First-principles data

formula, symmetry, case, functional, result
Sn3Si2Ge5, "R3m, #160", -, DFT (PBEsol), lattice parameter a 4.171 Å; c 51.02 Å
1T-HfS2, -, "2D slab, 2-layer stack", r²SCAN+rVV10, ionization energy 6.7 eV